## amorphous Ga-Zn mixed oxide with a molar Ga-to-Zn ratio of 5:1, O atom (neighbours Ga at 1.87 Å (which has 4 O), Ga at 1.88 Å (5 O), Ga at 1.89 Å (4 O); 2.45 Å from the defect) at an O vacancy (charge 0; the missing O was bonded to 2 Ga and 1 Zn; nearest metals Ga at 1.3 Å, Zn at 1.8 Å, Ga at 2.4 Å, Ga at 2.9 Å and Zn at 3.5 Å)
LAK on r2SCAN geometries results
remark: such values missed their lab check; a learned potential made the glass
¹⁷O quadrupolar coupling constant C_Q: 4.83 MHz
EFG asymmetry parameter η: 0.54

## amorphous In-Ga mixed oxide with a molar In-to-Ga ratio of 2:1, O atom (bonded to 2 In and 1 Ga at 1.78 to 2.22 Å), defect-free, quenched sample 7
r2SCAN results
remark: such values missed their lab check; a learned potential made the glass
¹⁷O quadrupolar coupling constant C_Q: 5.56 MHz
EFG asymmetry parameter η: 0.60